Calculated properties

Crystal & Case & Method & Remark & Workfunction [eV] \\
\hline
TiSnTaTe6 & sheet & LDA & doubtful & 5.0 \\
CdO & sheet & LDA & doubtful & 4.8 \\
NiO & atomically thin sheet, +1.6% in-plane uniaxial strain perpendicular to the shortest lattice vector, other dimensions fixed & PBE & - & 5.0 \\
ReMoS3Se & atomically thin sheet, biaxial strain ε∥ = +1% & r2SCAN & doubtful & 4.3 \\
VSnSe4 & sheet & PBE & - & 5.4 \\
Sn2S2SeTe & atomically thin sheet & LDA & doubtful: the cells may differ in a second way, such as a distortion that only some of them made, so their differences needn't come from the stated change & 5.2 \\
NbTaPdSe6 & atomically thin sheet, biaxial strain ε∥ = +2.4% & LDA & - & 5.5 \\
NbRuTe4 & atomically thin sheet, at the lattice parameters of TaNbTe4 & PBE & - & 4.3 \\